HSE run on orthorhombic CaScHf2N4 (Imma, No. 74) finished: DOS within ~0.4 eV of EF = 0.143 states/eV per atom
GGA-PBEsol run on Ta3B4 (Immm), Pb substituting for Ta (7-fold site), 1 in 15 finished: DOS within ~0.4 eV of EF = 0.280 states/eV per atom
GAM run on cubic YScIrNi (F-43m, No. 216) finished: DOS within ~0.4 eV of EF = 0.601 states/eV per atom
HSE run on cubic La2IrPd (Fm-3m, No. 225), nickel substituting for iridium, on 1 of 8 sublattice sites finished: DOS within ~0.4 eV of EF = 0.501 states/eV per atom